With DFT (LDA), we obtain for tetragonal VZn2Al (P4/mmm) (biaxially strained by -3% in the (100) plane) a V/N of 12.6 Å³ per atom.

Calculations on orthorhombic Sr2ZrTiO6 (Amm2) with DFT-HSE06 yield a calculated smallest direct gap of 4.870 eV.